compound & symmetry & method & remark & ρ$_{calc}$ [g cm⁻³] & expt. \\
\hline
GeMoO$_{6}$Zr & #102 & r²SCAN+U & - & 5.85 & - \\
orthorhombic Rb2LiTiF6 & Immm & r²SCAN+U & - & 4.02 & - \\
LaMoN$_{3}$ & #11 & r2SCAN meta-GGA & - & 5.45 & - \\
CoF$_{6}$K$_{3}$ & #12 & r²SCAN+U & - & 2.96 & CoF6K3 (cubic, Fm-3m): density = 3.11 g/cm³ \\
Ca2MnInO5 & P21 & r²SCAN+U & - & 4.85 & - \\
Co$_{5}$Fe & #189 & r2SCAN meta-GGA & - & 8.93 & - \\
Co$_{7}$Rh & #187 & r2SCAN meta-GGA & - & 9.59 & - \\
Al2GeS4 & Cccm & r2SCAN meta-GGA & - & 2.89 & - \\
In$_{3}$Y$_{2}$Zn & #194 & r2SCAN meta-GGA & - & 6.77 & - \\
Ga$_{4}$Pd$_{3}$PtY$_{2}$ & #115 & r2SCAN meta-GGA & elastically unstable & 8.85 & - \\
CaGe3S4 & Cmcm & r2SCAN meta-GGA & - & 3.62 & - \\
Ag3RuO3F3 & R3 & r2SCAN meta-GGA & - & 6.59 & - \\
Co3P2 & P-4m2 & r2SCAN meta-GGA & - & 7.05 & - \\
V2RuIr & Amm2 & r2SCAN meta-GGA & - & 12.1 & - \\
Cs2KIn3F12 & R-3m & r2SCAN meta-GGA & - & 4.20 & - \\
Pd$_{6}$TaV & #123 & r2SCAN meta-GGA & - & 12 & - \\
Co$_{9}$Si$_{2}$Sm & #141 & r2SCAN meta-GGA & - & 8.25 & - \\
NiTi$_{2}$V$_{2}$ & #139 & r2SCAN meta-GGA & - & 6.07 & - \\
Au7Sb & C2/m & r2SCAN meta-GGA & - & 16.8 & - \\
Co$_{3}$W & #59 & r2SCAN meta-GGA & - & 12.9 & - \\
PdAuF5 & C2/c & r2SCAN meta-GGA & - & 6.02 & - \\
AlGe$_{8}$Y$_{4}$ & #25 & r2SCAN meta-GGA & - & 5.87 & - \\
MoNbZr & #107 & r2SCAN meta-GGA & - & 8.32 & - \\
BaCrO$_{6}$SnSr & #216 & r²SCAN+U & - & 6.45 & - \\
C$_{2}$H$_{6}$AlF$_{4}$N$_{5}$ & #43 & r²SCAN+rVV10 & - & 2.05 & - \\
AgO$_{6}$Sb$_{2}$ & #12 & r2SCAN meta-GGA & elastically unstable & 6.46 & - \\
Mg6In12Ga & R-3 & r2SCAN meta-GGA & - & 5.76 & - \\
Bi3PtO7 & C2221 & r2SCAN meta-GGA & - & 9.97 & - \\
CsHMnO$_{10}$P$_{3}$ & #5 & r²SCAN+U & - & 3.13 & - \\
Ba3HfRu2O9 & P63/mmc & r2SCAN meta-GGA & - & 7.50 & - \\
Co$_{3}$La$_{8}$Ni$_{2}$ & #12 & r2SCAN meta-GGA & - & 6.28 & - \\
Cu$_{3}$O$_{12}$Ti$_{4}$ & #204 & r2SCAN meta-GGA & - & 4.88 & - \\